First-principles data

[HISS] monoclinic HfO2 (P21/c), P on O's site, on the O site with 4 Hf neighbours at a mean 2.20 Å, net spin 1 μB at charge +4 and 0 μB at charge +3 (remark: it has rearranged away from the named sites; one charge is never the lowest (negative U); an unsure charge correction; the host also self-traps holes; such barriers missed their lab check, and real ones can be far lower): classical barrier to hole trapping by the defect in charge state +3, from configuration-coordinate curves = 0.38 eV, Marcus barrier for hole capture in charge state +3 = 0.35 eV
[HSE] wurtzite gallium mononitride (P6₃mc, hexagonal), Ti interstitial, net spin 0 μB at charge +4 and 1 μB at charge +3 (remark: an unsure charge correction; from an extrapolated curve; such barriers missed their lab check, and real ones can be far lower): classical electron trapping barrier from configuration-coordinate potential energy curves, defect charge +4 before capture = 1.06 eV
[HSE] 4H-carborundum, Ta interstitial, net spin 0 μB at charge +3 and 1 μB at charge +2 (remark: from an extrapolated curve; such barriers missed their lab check, and real ones can be far lower): classical electron trapping barrier from configuration-coordinate potential energy curves, defect charge +3 before capture = 1.54 eV
[HISS] diamond cubic Si (Fd-3m), vacancy of Si, net spin 0 μB at charge +2 and 1 μB at charge +1 (remark: may be wrong, to judge by measurements; such barriers missed their lab check, and real ones can be far lower): classical barrier to hole trapping by the defect in charge state +1, from configuration-coordinate curves = 0.01 eV, Marcus barrier for hole capture in charge state +1 = 0.01 eV
[DD-r²SCAN] β-trisilicon tetranitride, N vacancy, on the N site with 3 Si neighbours at a mean 1.74 Å, net spin 1 μB at charge -2 and 0 μB at charge -3 (remark: a lower electronic state was found; such barriers missed their lab check, and real ones can be far lower): classical electron trapping barrier from configuration-coordinate potential energy curves, defect charge -2 before capture = 0.01 eV, Marcus electron-capture barrier, q = -2 = 0.01 eV
[HSE] low quartz (silicon(IV) oxide), P atom occupying a Si lattice site, net spin 0 μB at charge +1 and 1 μB at charge 0 (remark: one charge is never the lowest (negative U); from an extrapolated curve; such barriers missed their lab check, and real ones can be far lower): classical electron trapping barrier from configuration-coordinate potential energy curves, defect charge +1 before capture = 0.49 eV, Marcus electron-capture barrier, q = +1 = 0.41 eV, Marcus barrier for hole capture in charge state 0 = 0.38 eV
[HSE] zinc-blende gallium monoarsenide, Ru atom occupying a Ga lattice site, net spin 0 μB at charge +1 and 1 μB at charge 0 (remark: from an extrapolated curve; such barriers missed their lab check, and real ones can be far lower): classical electron trapping barrier from configuration-coordinate potential energy curves, defect charge +1 before capture = 0.47 eV
[HSE] monoclinic gallia, vacancy-H pair (V_O–Hᵢ), on the O site with 3 Ga neighbours at a mean 1.91 Å, net spin 1 μB at charge +2 and 0 μB at charge +1, in a metastable form at charge +2 (remark: one charge is never the lowest (negative U); the pair isn't bound at some charges; the host also self-traps holes; from an extrapolated curve; such barriers missed their lab check, and real ones can be far lower): classical barrier to hole trapping by the defect in charge state +1, from configuration-coordinate curves = 0.28 eV, Marcus barrier for hole capture in charge state +1 = 0.30 eV